First-principles data

1. Ti2Rh2CoCuAl2 (P-4m2, #115), Ni_Co center, 1 in 4: DFT-r2SCAN mean density of states in a window of roughly ±0.4 eV centred on E_F 0.536 states/eV per atom, spin polarization around the Fermi energy 21.51 %, total magnetic moment per cell 6.31 μ_B, largest local magnetic moment (spin contribution) 1.519 μ_B
2. InPd4Bi2Sb (Imm2): DFT-r2SCAN mean density of states in a window of roughly ±0.4 eV centred on E_F 0.447 states/eV per atom, modulus of rigidity (Hill average) 26.21 GPa, Young's modulus (Voigt–Reuss–Hill average) 72.57 GPa, enthalpy of mixing ΔH_mix from the Imm2 end members InPd4Sb3 and InPd4Bi3 0.696 meV per atom, isotropic Poisson ratio (VRH) 0.384, polycrystalline longitudinal sound velocity 3.647 km/s
3. Ba2LiAg3In2Ge2 (Pmm2, #25): DFT-PBEsol mean density of states in a window of roughly ±0.4 eV centred on E_F 0.550 states/eV per atom, enthalpy of mixing ΔH_mix from the P-4m2 end members Ba2LiAg3In4 and Ba2LiAg3Ge4 5.096 meV per atom
4. Fe2Pd (Fd-3m, #227), V_Fe⁰ center, 24-atom cell: DFT-r2SCAN mean density of states in a window of roughly ±0.4 eV centred on E_F 0.568 states/eV per atom, spin polarization around the Fermi energy -54.69 %, total magnetic moment per cell 45.65 μ_B, largest local magnetic moment (spin contribution) 3.012 μ_B
5. ordered PtS0.75Se0.75Te0.5 (P1, #1): vdW-DF mean density of states in a window of roughly ±0.4 eV centred on E_F 0.292 states/eV per atom
6. RhPt2Zn (Cmmm, #65): BEEF-vdW mean density of states in a window of roughly ±0.4 eV centred on E_F 0.776 states/eV per atom
7. Sr4Pd5Zn3 (P-6m2, #187): HISS mean density of states in a window of roughly ±0.4 eV centred on E_F 0.302 states/eV per atom
8. Al5S8 (F-43m, #216): mBEEF mean density of states in a window of roughly ±0.4 eV centred on E_F 0.417 states/eV per atom
9. ordered NbWS3.5Te0.5 (P1, #1), V_Nb⁰ center (4-fold site), 24-atom cell: r2SCAN+SOC mean density of states in a window of roughly ±0.4 eV centred on E_F 0.353 states/eV per atom
10. Ba2Au (I41/amd, #141), Zn_Au center, 1 in 8: DFT-HSE06 mean density of states in a window of roughly ±0.4 eV centred on E_F 0.758 states/eV per atom
11. ordered Zr0.75Ti0.25PtPd2 (I4/mmm, #139): DFT-HSE06 (remark: doubtful: the average over energy may be far from the value at the Fermi level itself, and can even change the other way) mean density of states in a window of roughly ±0.4 eV centred on E_F 0.329 states/eV per atom
12. V4Cr (R-3m, #166), Vac_Cr⁰ center, 35-atom cell: DFT-r2SCAN mean density of states in a window of roughly ±0.4 eV centred on E_F 1.250 states/eV per atom
13. Rh3NiZn4 (P4/mmm, #123): vdW-DF3-opt1 mean density of states in a window of roughly ±0.4 eV centred on E_F 0.672 states/eV per atom
14. Sc3ZnO (Pm-3m, #221), F_O center, 1 in 7: DFT-r2SCAN mean density of states in a window of roughly ±0.4 eV centred on E_F 0.466 states/eV per atom
15. Ru3CuAl6 (C2, #5): HISS mean density of states in a window of roughly ±0.4 eV centred on E_F 0.236 states/eV per atom
16. Al8C3N4 (R-3m, #166): HISS mean density of states in a window of roughly ±0.4 eV centred on E_F 0.057 states/eV per atom
17. BaYAu2 (P4/mmm): DFT-r2SCAN mean density of states in a window of roughly ±0.4 eV centred on E_F 0.731 states/eV per atom
18. Co5NiCu4 (P3m1, #156), Ir_Co center (site 1 of 5), 20% Ir: DFT-r2SCAN mean density of states in a window of roughly ±0.4 eV centred on E_F 0.728 states/eV per atom, spin polarization around the Fermi energy -46.38 %, total magnetic moment per cell 8.102 μ_B, largest local magnetic moment (spin contribution) 1.961 μ_B
19. Fe2Pd2Ni3Pt3 (P1, #1): DFT (LDA) mean density of states in a window of roughly ±0.4 eV centred on E_F 1.050 states/eV per atom, spin polarization around the Fermi energy -39.29 %, largest local magnetic moment (spin contribution) 2.973 μ_B
20. skutterudite RhP3, Sb_P center, 1 in 24: rMS-RPBEl mean density of states in a window of roughly ±0.4 eV centred on E_F 0.117 states/eV per atom
21. Ta2Nb2MoSe10 (Cm, #8): HSE06+D3(BJ) mean density of states in a window of roughly ±0.4 eV centred on E_F 0.464 states/eV per atom
22. CuIn5 (I4/mcm, #140): DFT-PBEsol mean density of states in a window of roughly ±0.4 eV centred on E_F 0.390 states/eV per atom
23. Mg2CuAl (P4mm, #99), Zn_Mg center (next to 1 Al, 4 Cu and 8 Mg), 1 in 16: DFT-HSE06 mean density of states in a window of roughly ±0.4 eV centred on E_F 0.262 states/eV per atom
24. SrPd3Au2 (P6/mmm, #191), Sr_i⁰ center, 36-atom cell: r2SCAN+SOC mean density of states in a window of roughly ±0.4 eV centred on E_F 0.456 states/eV per atom